DFT results

compound & space group & case & method & result \\
\hline
β-WSi$_2$ & - & +1.6% [11$\bar{2}$0] uniaxial strain & LDA & strain energy per atom 4.113 meV atom⁻¹; uniaxial stress σ (positive in tension) 6.166 GPa \\
1T-PtS2 & P-3m1 & +1.12% shear strain between [1-100] and [0001] & MACE-MPA-0+D3(BJ) (machine-learned potential) & strain energy per atom 0.104 meV atom⁻¹; tangential stress 0.163 GPa \\
zinc-blende AlP & F-43m & -3% biaxial strain in the (111) plane & PBEsol & strain energy per atom 22.39 meV atom⁻¹; average in-plane stress (σ$_{xx}$ + σ$_{yy}$)/2 (tensile > 0) -6.039 GPa \\
ZrSe$_2$ & R$\bar{3}$m, No. 166 & -0.75% biaxial strain parallel to (0001) & PET-OMat-S+D3(BJ) (machine-learned potential) & strain energy per atom 1.127 meV atom⁻¹; average in-plane stress (σ$_{xx}$ + σ$_{yy}$)/2 (tensile > 0) -0.950 GPa \\
NaAg4Cl5 & I4/mmm & +0.75% uniaxial strain along [001] & PBEsol & strain energy per atom 0.161 meV atom⁻¹; uniaxial stress σ (positive in tension) 0.333 GPa \\
In3AlPAs3 & R3m & +1.5% uniaxial strain along [1-100] & r2SCAN+D4 & strain energy per atom 1.638 meV atom⁻¹; uniaxial stress σ (positive in tension) 1.349 GPa \\
CsSiS$_3$ & P$\bar{1}$, No. 2 & ε = +1.5% along [100], all other strain components zero & PBEsol & strain energy per atom 1.771 meV atom⁻¹; uniaxial stress σ (positive in tension) 1.362 GPa \\
CoAuCu & P3m1 & +3% biaxial strain in the (11-20) plane, other dimensions held & EAM (force field) & strain energy per atom 24.16 meV atom⁻¹; average in-plane stress (σ$_{xx}$ + σ$_{yy}$)/2 (tensile > 0) 9.057 GPa \\